Q: What does PBE0-D3(BJ)/SMD//B3LYP-D4 give for Si–N bond cleavage in Si(NHSiH3)F2-NHSiH3 (a silicon nitride cluster model) by HF2⁻ with NH4⁺ in aqueous solution (explicit solvation by 3 extra waters, 1 molar etchant in preassociated form, associative channel) (remark: this method missed its lab check; ωB97M-V's Si-N barriers are far below those from measured etch rates)?
A: The Δ‡G at 25 °C (greatest increase from the reactants or any preceding local minimum) is 36.8 kJ/mol and the log10(k_Eyring/s⁻¹) per bond at 25 °C with 1 mol/L pre-associated etchant is 6.4.

Task: estimate the PBE0-D3(BJ)/SMD//B3LYP-D4 result for Si-Si bond cleavage in SiH(OH)2-SiH3 (a cluster model of silicon) by NH2O⁻ in aqueous solution (3 extra explicit H2O, [etchant] = 1 M, associative pathway) (remark: this method missed its lab check).
Answer: Δ‡G at 25 °C (greatest increase from the reactants or any preceding local minimum) 41.6 kJ/mol and log10 of the per-bond transition state theory rate in s⁻¹ at 25 °C in 1 M etchant 5.5

Task: estimate the LC-ωPBE-D3(BJ)/SMD//B3LYP-D4 result for wet-etch cleavage of the Hf–O bond of Hf(OH)3–OZr(OH)3 (doped/mixed HfO2 cluster model) by HF(aq) with H3O⁺(aq) (3 more waters included explicitly, 1 mol dm⁻³ etchant with its components already associated, metal first takes up the new ligand) (remark: this method missed its lab check; the metal has fewer neighbors than in many solids, so may react far more easily than its film; the metal may hold too few waters; ωB97M-V's barriers on metals are below measured ones; forms with a further bridge, which can be much lower, were left out).
Answer: Δ‡G at 25 °C (greatest increase from the reactants or any preceding local minimum) 58.8 kJ/mol and log10(k_Eyring/s⁻¹) per bond at 25 °C with 1 mol/L pre-associated etchant 2.5

Q: What does LC-ωPBE-D3(BJ)/SMD//B3LYP-D4 give for the aqueous oxidation of the Si-Si bond of SiH(OSiH3)(SiH3)-SiH3 (a cluster model of silicon's native oxide) by H2O2 with F⁻ (3 further explicit waters, etchant at 1 mol/L, its parts already together, multistep oxidation) (remark: this method missed its lab check)?
A: The Δ‡G at 25 °C (greatest increase from the reactants or any preceding local minimum) is 100.0 kJ/mol and the log10(k_Eyring/s⁻¹) per bond at 25 °C with 1 mol/L pre-associated etchant is -4.7.

Q: What does r2SCAN-D4/SMD//B3LYP-D4 give for the aqueous hydrolysis of the silicon model compound Si(SiH3)(OH)2-SiH3 at the Si-Si bond (adduct-free direct route in pure H₂O, 4 explicit waters in addition to the reactants) (remark: this method missed its lab check)?
A: The Δ‡G at 25 °C (greatest increase from the reactants or any preceding local minimum) is 78.9 kJ/mol and the log10 k (Eyring, per bond, k in s⁻¹, 25 °C, pure water) is -1.0.

Q: What does ωB97M-V/SMD//B3LYP-D4 give for the reaction in which peracetic acid oxidizes the Ge–Si bond of the SiGe model cluster Ge(OH)F2–SiH3 in water (+3 explicit H₂O, c(etchant) = 1 mol/L, stepwise oxidation, alternative to the most favorable path found) (remark: this method missed its lab check; rough, as a constrained structure stands in for a saddle; ωB97M-V's barriers for Ge and SiGe are far above those from measured etch rates)?
A: The Δ‡G at 25 °C (greatest increase from the reactants or any preceding local minimum) is 68.0 kJ/mol.

Q: What does DLPNO-CCSD(T)/CBS//B3LYP-D4 plus ωB97M-V/SMD solvation give for the aqueous cleavage of the Si-H bond of SiF3-H by F⁻ with NH4⁺ (explicit solvation by 3 extra waters, 1 molar etchant in preassociated form, associative channel) (remark: this method missed its lab check)?
A: The Δ‡G at 25 °C (greatest increase from the reactants or any preceding local minimum) is 78.3 kJ/mol and the log10(k_Eyring/s⁻¹) per bond at 25 °C with 1 mol/L pre-associated etchant is -0.9.

Task: estimate the r2SCAN-D4/SMD//B3LYP-D4 result for the aqueous cleavage of the Ge-O bond of Ge(GeH3)3-OH (a cluster model of germanium) by HF2⁻ (3 extra explicit H2O, [etchant] = 1 M, associative pathway) (remark: this method missed its lab check).
Answer: Δ‡G at 25 °C (greatest increase from the reactants or any preceding local minimum) 42.5 kJ/mol and log10 of the per-bond transition state theory rate in s⁻¹ at 25 °C in 1 M etchant 5.3

Q: What does ωB97M-V/C-PCM//B3LYP-D4 give for the aqueous cleavage of the Si-O bond of Si(NH2)2(OH)-OSiH3 (a cluster model of silicon oxynitride) by HO2⁻ (keeping its O-O bond) (3 extra explicit H2O, [etchant] = 1 M, associative pathway) (remark: this method missed its lab check; probably overstates the barrier, as another protonated group would leave first)?
A: The ΔG‡ at 25 °C (maximum rise in G from the reactants or any prior on- or off-path minimum) is 56.0 kJ/mol and the log10 of the per-bond transition state theory rate in s⁻¹ at 25 °C in 1 M etchant is 3.0.

Task: estimate the PBE0-D3(BJ)/SMD//B3LYP-D4 result for Si-H oxidation in Si(SiH3)3-H by H2O2 with HF in water (Si cluster model) (one-step oxidation mechanism, with 3 additional explicit waters, etchant as a preformed complex at 1 M) (remark: this method missed its lab check).
Answer: Δ‡G at 25 °C (greatest increase from the reactants or any preceding local minimum) 131.3 kJ/mol and log10(k_Eyring/s⁻¹) per bond at 25 °C with 1 mol/L pre-associated etchant -10.2

Q: What does PBE0-D3(BJ)/SMD//B3LYP-D4 give for the oxidation of the Ge–H bond in GeH3-H by ClO⁻ in water (oxidation by a one-step mechanism, 1 mol dm⁻³ etchant, 3 explicit water molecules added) (remark: this method missed its lab check; B3LYP-D4 and ωB97M-V disagree, so the saddle may be misplaced; only the oxidant's O transfer was searched, and its Cl transfer may be much faster; ωB97M-V's barriers for Ge and SiGe are far above those from measured etch rates)?
A: The Δ‡G at 25 °C (greatest increase from the reactants or any preceding local minimum) is 107.4 kJ/mol and the log10 of the per-bond transition state theory rate in s⁻¹ at 25 °C in 1 M etchant is -6.0.

Task: estimate the ωB97M-V/SMD//B3LYP-D4 result for the aqueous cleavage of the Ti-N bond of Ti(OOH)(OH)2-NHTi(OH)3 (a cluster model of titanium nitride in peroxide) by acid hydrolysis with H3O⁺ (extra explicit H2O: 3, etchant: 1 mol/L, reaction type: hydrolysis) (remark: this method missed its lab check; the metal has fewer neighbors than in many solids, so may react far more easily than its film; the metal may hold too few waters; ωB97M-V's barriers on metals are below measured ones; forms with a further bridge, which can be much lower, were left out).
Answer: Δ‡G at 25 °C (greatest increase from the reactants or any preceding local minimum) 23.5 kJ/mol and log10 of the per-bond transition state theory rate in s⁻¹ at 25 °C in 1 M etchant 8.7

Q: What does PBE0-D3(BJ)/SMD//B3LYP-D4 give for the Si–Si bond-breaking reaction in H2O solution between the NH2O⁻ anion and a corner SiH-Si unit of the H-saturated Si10 cage representing a silicon (111) facet (3 extra explicit H2O, [etchant] = 1 M, associative pathway) (remark: this method missed its lab check)?
A: The Δ‡G at 25 °C (greatest increase from the reactants or any preceding local minimum) is 81.5 kJ/mol and the log10 of the per-bond transition state theory rate in s⁻¹ at 25 °C in 1 M etchant is -1.5.

Q: What does PBE0-D3(BJ)/SMD//B3LYP-D4 give for the reaction in which HF, acting with the H3O⁺ cation, splits the Ti–O bond of TiF3–OSi(OH)3 (a cluster model of titanium silicate) in water (3 more waters included explicitly, 1 mol dm⁻³ etchant with its components already associated, metal first takes up the new ligand) (remark: this method missed its lab check; the metal has fewer neighbors than in many solids, so may react far more easily than its film; the metal may hold too few waters; ωB97M-V's barriers on metals are below measured ones; forms with a further bridge, which can be much lower, were left out)?
A: The Δ‡G at 25 °C (greatest increase from the reactants or any preceding local minimum) is 28.0 kJ/mol and the log10(k_Eyring/s⁻¹) per bond at 25 °C with 1 mol/L pre-associated etchant is 7.9.

Q: What does ωB97M-V/SMD//B3LYP-D4 give for aqueous silicon–hydrogen bond oxidation in the SiH(SiH3)(OH)–H cluster model of Si with HO2⁻ as the oxidant (explicit solvation by 3 extra waters, 1 molar etchant, oxidation in more than one elementary step) (remark: this method missed its lab check; probably too high, as this functional overestimates saddles with a long O-O bond)?
A: The Δ‡G at 25 °C (greatest increase from the reactants or any preceding local minimum) is 60.9 kJ/mol, the log10 of the per-bond transition state theory rate in s⁻¹ at 25 °C in 1 M etchant is 2.1 and the dilute-limit log k at 25 °C (k = second-order Eyring rate constant per bond in M⁻¹ s⁻¹) is 3.5.

Task: estimate the LC-ωPBE-D3(BJ)/SMD//B3LYP-D4 result for the aqueous cleavage of the Si-Si bond of SiH(SiH3)2-SiH3 (a cluster model of silicon) by HF2⁻ (4 further explicit waters, etchant at 1 mol/L, associative path) (remark: this method missed its lab check).
Answer: Δ‡G at 25 °C (greatest increase from the reactants or any preceding local minimum) 134.5 kJ/mol and log10 of the per-bond transition state theory rate in s⁻¹ at 25 °C in 1 M etchant -10.8

Q: What does r2SCAN-D4/SMD//B3LYP-D4 give for aqueous-phase oxidation of the Si-Si bond of SiH3-SiH3 (Si cluster model) by HO2⁻ (+6 explicit H₂O, c(etchant) = 1 mol/L, stepwise oxidation, alternative to the most favorable path found) (remark: this method missed its lab check)?
A: The Δ‡G at 25 °C (greatest increase from the reactants or any preceding local minimum) is 39.3 kJ/mol.

Q: What does ωB97M-V/SMD//B3LYP-D4 give for aqueous-phase Ti–O bond scission by HF + H3O⁺ in the TiO2 model cluster Ti(OH)2F-OTi(OH)3 (3 more waters included explicitly, 1 mol dm⁻³ etchant with its components already associated, metal first takes up the new ligand) (remark: this method missed its lab check; the metal has fewer neighbors than in many solids, so may react far more easily than its film; the metal may hold too few waters; ωB97M-V's barriers on metals are below measured ones; forms with a further bridge, which can be much lower, were left out)?
A: The Δ‡G at 25 °C (greatest increase from the reactants or any preceding local minimum) is 54.1 kJ/mol and the log10(k_Eyring/s⁻¹) per bond at 25 °C with 1 mol/L pre-associated etchant is 3.3.

Q: What does LC-ωPBE-D3(BJ)/SMD//B3LYP-D4 give for the aqueous cleavage of the Y-O bond of Y(OH)F(H2O)-OY(OH)2(H2O) (a cluster model of Y2O3) by HF with H3O⁺ (3 further explicit waters, etchant at 1 mol/L, its parts already together, a path on which the metal first binds the new group) (remark: this method missed its lab check; the metal has fewer neighbors than in many solids, so may react far more easily than its film; the metal may hold too few waters; ωB97M-V's barriers on metals are below measured ones; forms with a further bridge, which can be much lower, were left out)?
A: The Δ‡G at 25 °C (greatest increase from the reactants or any preceding local minimum) is 41.2 kJ/mol and the log10(k_Eyring/s⁻¹) per bond at 25 °C with 1 mol/L pre-associated etchant is 5.6.

Q: What does ωB97M-V/C-PCM//B3LYP-D4 give for the aqueous cleavage of the Si-Si bond of SiF3-SiH2OH (a cluster model of silicon) by OH⁻ (3 further explicit waters, etchant at 1 mol/L, associative path) (remark: this method missed its lab check)?
A: The Δ‡G at 25 °C (greatest increase from the reactants or any preceding local minimum) is 90.8 kJ/mol and the log10 of the per-bond transition state theory rate in s⁻¹ at 25 °C in 1 M etchant is -3.1.

Task: estimate the ωB97M-V/SMD//B3LYP-D4 result for the aqueous cleavage of the Al-O bond of Al(OH)2(H2O)-OAl(OH)2(H2O) (a cluster model of Al2O3) by HBr (3 further explicit waters, etchant at 1 mol/L, its parts already together, an alternative to the lowest path found, a path on which the metal first binds the new group) (remark: this method missed its lab check; the vibrations don't confirm a saddle; the metal has fewer neighbors than in many solids, so may react far more easily than its film; the metal may hold too few waters; ωB97M-V's barriers on metals are below measured ones; forms with a further bridge, which can be much lower, were left out).
Answer: Δ‡G at 25 °C (greatest increase from the reactants or any preceding local minimum) 65.3 kJ/mol

Q: What does ωB97M-V/SMD//B3LYP-D4 give for Ge-Ge bond breaking by HF in aqueous germanium etching (cluster model Ge(GeH3)(OH)2-GeH3) (no further explicit waters, etchant at 1 mol/L, an alternative to the lowest path found, dissociative path) (remark: this method missed its lab check; ωB97M-V's barriers for Ge and SiGe are far above those from measured etch rates)?
A: The Δ‡G at 25 °C (greatest increase from the reactants or any preceding local minimum) is 191.8 kJ/mol.

Q: What does LC-ωPBE-D3(BJ)/SMD//B3LYP-D4 give for the aqueous cleavage of the Si-P bond of SiH2(OH)-PH2 (a cluster model of phosphorus-doped silicon) by F⁻ with NH4⁺ (explicit solvation by 3 extra waters, 1 molar etchant in preassociated form, associative channel) (remark: this method missed its lab check)?
A: The Δ‡G at 25 °C (greatest increase from the reactants or any preceding local minimum) is 55.8 kJ/mol and the log10(k_Eyring/s⁻¹) per bond at 25 °C with 1 mol/L pre-associated etchant is 3.0.

Q: What does ωB97M-V/C-PCM//B3LYP-D4 give for the aqueous oxidation of the Si-C bond of Si(OSiH3)2(OH)-CH3 (a cluster model of a low-k organosilicate) by H2O2 (3 further explicit waters, etchant at 1 mol/L, multistep oxidation) (remark: this method missed its lab check; probably too high, as this functional overestimates saddles with a long O-O bond)?
A: The Δ‡G at 25 °C (greatest increase from the reactants or any preceding local minimum) is 175.8 kJ/mol and the log10 of the per-bond transition state theory rate in s⁻¹ at 25 °C in 1 M etchant is -18.0.